Simulation summary

Compound; Symmetry; Case; Functional; Remark; Result
RuAl; Pm-3m; S migration by the interstitial mechanism; r2SCAN + harmonic transition-state theory; "not checked against measurements; most of the impurity would be trapped at vacancies, so a measured diffusivity would be lower"; "log10 of the diffusion coefficient in m²/s at 100 °C -21.1; log10 of the diffusion coefficient in m²/s at 400 °C -14.3; log10 of the diffusion coefficient in m²/s at 800 °C -11.1; diffusion Ea (local Arrhenius slope, 400 °C) 1.13 eV; log10 of the diffusion pre-exponential factor D0 (m²/s) at 400 °C -5.8"
Ga-site Mg in free-standing GaSe single layer; -; -; hybrid DFT (HSE06); such sites, shapes and spins missed their lab check; "total magnetic moment (spin only) in charge state +1 0.0 μB; minimum Mg–Se distance for defect charge +1 2.46 angstrom; Bader charge on Mg (q = +1) 1.60 e; total magnetic moment (spin only) in charge state 0 1 μB; minimum Mg–Se distance for defect charge 0 2.51 angstrom; Bader charge on Mg (q = 0) 1.57 e"
α-quartz SiO2; P3221, No. 154; Bi_Si defect, in its lowest form at each charge; DD-r2SCAN; "a doubtful state; not checked against measurements"; "Ω_rel for q = -1 with EF at the valence-band maximum 33.8 Å³; Ω_rel for q = -1 with EF at the conduction-band minimum 13.2 Å³; strain derivative of the defect formation energy, dE_f/dε, for biaxial tension in the (001) plane, q = -1, EF at the VBM -162 meV/%; minimum ∂E_form/∂ε over orientations, uniaxial tension along [100] with lateral relaxation, charge state -1, Fermi level at Ev -95 meV/%; max ∂E_form/∂ε for [100] uniaxial stress, tension positive, maximum taken over orientations, charge state q = -1, εF = VBM -17 meV/%"
Ru(0001) surface, no adsorbates or surface termination groups; -; "reaction SiMe3* → SiMe2* + Me* (further dissociation; following SiMe3(NMe2) → SiMe3* + NMe2*; the grafted Si is bonded to three Ru of the surface), 1.01 nm² cell"; transition-state theory on r2SCAN+rVV10; not checked against measurements; "log10 of the rate constant in s⁻¹ at 100 °C 10.3; log10 of the rate constant in s⁻¹ at 200 °C 10.8; log10 of the rate constant in s⁻¹ at 300 °C 11.1; log10 of the rate constant in s⁻¹ at 400 °C 11.3"
transition state for the gas-phase silylation reaction PtCl2(CO)2 + SiH4 → Pt(SiH3)Cl(CO)2 + HCl; -; singlet path, step 2 of 2; ωB97X-D3(BJ); -; "Pt–Cl separation for the bond that undergoes scission in the reaction 2.51 angstrom; Pt-Cl Mayer bond order (bond broken by the reaction) 0.42; H–Si separation for the bond that undergoes scission in the reaction 3.26 angstrom; H-Si Mayer bond order (bond broken by the reaction) 0.00; Pt–Si distance (bond formed in the reaction) 2.36 angstrom; Mayer bond index of the Pt-Si bond that the reaction creates 0.82"
*CH3C(C)CH2 → *CH3C(C)CH + *H over W(110); -; -; RPBE//rev-vdW-DF2; -; activation energy (Ea) relative to the adsorbed reactant state 0.38 eV
a-Ga-Zn-O (cation ratio Ga:Zn = 1:2); -; "Ga atom (bonded to 4 O; 3.90 Å from the defect) at interstitial H (charge +1; as a hydroxyl; nearest metals Zn at 2.5 Å, Zn at 2.5 Å, Zn at 2.5 Å, Zn at 2.9 Å and Ga at 2.9 Å)"; DFT (r2SCAN); "such values missed their lab check; a learned potential made the glass; the sign means little, as η is near 1"; "⁷¹Ga NMR quadrupolar coupling parameter C_Q 15.9 MHz; quadrupolar asymmetry parameter ηQ 1"
baddeleyite-type HfO2; -; nearest-neighbor H_i–N_i pair, charge +2; DFT (r2SCAN); -; "Bader charge of one O atom 1.6 Å from the defect center -0.89 e; Bader charge of one O atom 1.7 Å from the defect center -0.89 e; q_Bader(O) averaged over 2 atoms 2.2 Å from the defect center -1.29 e; Bader charge of one Hf atom 2.4 Å from the defect center 2.61 e; Bader charge of one Hf atom 2.5 Å from the defect center 2.66 e; Bader charge of one O atom 2.5 Å from the defect center -1.36 e"
TaCl2* + H* → TaCl* + HCl* on the N-terminated ε-TaN(10-11) surface; -; -; RPBE//rev-vdW-DF2; "freeing the products takes more than this barrier; probably too high; only an estimate, as no saddle converged; a reactant or product has no intact minimum"; E_act vs. separately adsorbed reactants 2.61 eV
ZnInGaO4; R3m, No. 160; P_O defect, ordered model, (3 Ga + 1 Zn)-coordinated O site, charge -1, no free-carrier scattering, averaged over directions; PBEsol (partly with r2SCAN force constants) + T-matrix and Boltzmann transport; "the same calculation in r2SCAN missed its lab check on dopants that give free carriers; the defect's scattering is probably a little low; the real, disordered material conducts heat much less well"; "lattice thermal conductivity at 300 K for a defect concentration of 1 × 10¹⁷ cm⁻³ 23.2 W/(m·K); phonon thermal conductivity at 300 K and a defect density of 1 × 10¹⁸ cm⁻³ 23.0 W/(m·K); κ_lat(300 K) at a defect concentration of 1×10¹⁹ cm⁻³ 21.4 W/(m·K); κph (T = 300 K, N_def = 1 × 10²⁰ cm⁻³) 15.9 W/(m·K); phononic thermal conductivity at 300 K with 1 × 10²¹ defects per cubic centimetre 8.28 W/(m·K)"
single Co adatom on H-terminated Si(111) (one H per surface Si atom); -; -; r2SCAN+rVV10; "this method missed its lab check on metal adatoms; one such structure, met by chance"; adsorption energy from the isolated gas-phase atom, surface-incorporated or rearranged configuration -3.248 eV
Mo(110) with 0.9 I per nm² on its terrace; -; etch step *MoI2 + *I → MoI3(g) (the Mo is an adatom, and takes I from the terrace), 1.12 nm² cell; RPBE//r2SCAN+rVV10; "not checked against measurements; the open-shell product is less sure"; "ΔE to the separated products 5.32 eV; product desorption energy 4.96 eV"
proton bound to O at the head-to-tail 90° domain wall on (011) in polar orthorhombic (Pca21) HfO2; -; a twin that exchanges b and c, by the operation (a,c,b), charge +1, defect at (0.25, 0.75, 0.75) of the non-polar parent's cell, 3-fold O site, one defect per 74 Å² of wall; LDA on r2SCAN+rVV10 geometries; "not checked against measurements; the periodic cell distorts the wall's potential step; the wall slides freely from some places; the wall is held partway through a step, so it depends on the defects' spacing; uncorrected for its images' field, which can attract the wall"; defect binding energy at the domain wall, where positive values favor binding 0.339 eV
gas-phase reaction SiEt(NMe2)3 → SiEt(NMe2)2 + NMe2; -; -; a collision-limit estimate on CCSD(T)//PBE0-D3(BJ); not checked against measurements; "upper-bound log10 k(p→∞) at 200 °C, with k in s⁻¹ -24.6; upper-bound log10 k(p→∞) at 300 °C, with k in s⁻¹ -16.8; upper-bound log10 k(p→∞) at 400 °C, with k in s⁻¹ -11.3"
Mn substituting for Cu at the coincidence interface of Al-terminated θ-CuAl2(001) with O-terminated α-quartz SiO2(0001); -; substituting on the most compressed Cu site, one solute atom per 1.08 nm², matched at 3:5 surface cells, rotated by 15°, SiO2 strained by 3.5% and -0.4%; DFT (r2SCAN); "not checked against measurements; an idealized interface, with no sites tried inside the SiO2; the partner has distorted"; segregation energy relative to a substitutional site in bulk CuAl2 (negative = favorable segregation) 0.52 eV
polar orthorhombic (Pca21) Hf0.75Zr0.25O2 with Al on 12.5% of the cation sites and compensating vacancies on 3.12% of the O sites; -; stress-free, one quasi-random Hf21Zr7Al4O62 cell, single domain, axis 1 the long one and 3 along the polarization as counted from fluorite; r2SCAN+rVV10; -; "clamped-ion piezoelectric constant e33 0.48 C m⁻²; internal-strain contribution to the piezoelectric constant e33 -2.86 C m⁻²; clamped-ion elastic stiffness constant c33 443 GPa"
the aqueous cleavage of the Si-O bond of Si(OSiH3)2(CH3)-OSiH3 (a cluster model of a low-k organosilicate) by H2O2 (keeping its O-O bond); -; 3 further explicit waters, etchant at 1 mol/L, associative path; LC-ωPBE-D3(BJ)/SMD//B3LYP-D4; "this method missed its lab check; in ωB97M-V/SMD it lies below a neighboring minimum, so is no barrier from that side"; "Gibbs free energy of the first transition state (Si-O bond formation and 2 H transfers) relative to the separated reactants at 25 °C 108.5 kJ/mol; Gibbs free energy of TS2 (Si–O bond cleavage with 2 H transfers) relative to the separated reactants at 25 °C 105.9 kJ/mol"
TiSi; Pnma, No. 62; interstitial H (H_i) diffusion; PBEsol on rescaled r2SCAN geometries; not checked against measurements; "diffusion barrier along [010] without ZPE correction 0.68 eV; activation energy for migration parallel to [010] including r2SCAN zero-point energy 0.70 eV"
the sublimation 1/2 Nb2Cl10(s) → NbCl5(g); -; molecular crystal, space group P21/c, 2 formula units per primitive cell; rev-vdW-DF2; this method missed its lab check on differences between like compounds; zero-point energy change on sublimation -2.3 kJ/mol
Ta; Im-3m, No. 229; unsupported 0.5-nm-thick nanosheet with (100) faces, made, 3 atomic layers; DFT (r2SCAN); -; "separation of atomic planes 1 and 2 from the top after relaxation 1.424 angstrom; separation of atomic planes 2 and 3 from the top after relaxation 1.424 angstrom"
reaction between HF and In(OH)2(OGa(OH)2(H2O))(H2O) in water yielding GaF(OH)2(H2O) and In(OH)3(H2O); -; undissociated molecules at 1 mol/L in pure water, no explicit solvent; LC-ωPBE-D3(BJ)/SMD//B3LYP-D4; "checked against only a few measurements; the continuum hydrates HF too weakly"; ΔG at 25 °C -7.9 kJ/mol
a-InGaZnO (In:Ga:Zn = 1:3:2); -; "Ga atom (neighbours O at 1.80, 1.83, 1.87 and 1.91 Å; nearest metal Zn at 3.05 Å; 4.17 Å from the defect) at an O vacancy (charge +1; the missing O was bonded to 1 In, 1 Ga and 1 Zn; nearest metals Ga at 1.7 Å, Zn at 2.0 Å, In at 2.5 Å, Ga at 3.1 Å and In at 3.5 Å)"; DFT (r2SCAN); "a learned potential made the glass; this form is never the stable one in HSE06"; "s-like net spin within the atom's PAW radius 0.003 electrons; p-electron spin moment of the atom within its PAW sphere 0.005 electrons; d-orbital spin population in the atom's PAW sphere 0.002 electrons"
a-InGaZnO (In:Ga:Zn = 2:2:1); -; "Zn atom (bonded to 4 O; 2.60 Å from the defect) at interstitial H (charge +1; as a hydroxyl; nearest metals Zn at 2.3 Å, In at 2.5 Å, Zn at 2.6 Å, In at 2.6 Å and In at 2.8 Å)"; HSE06 on r2SCAN geometries; "such values missed their lab check; a learned potential made the glass"; ⁶⁷Zn NMR quadrupolar coupling parameter C_Q 28.3 MHz
BH2N(C(CH3)(NCH3))(CH3)* → Me-amd* + BH2* on the Rh(111) surface; -; Me-amd: N,N'-dimethylacetamidinate; optB88-vdW//rev-vdW-DF2; not checked against measurements; energy of reaction with all species adsorbed separately 0.33 eV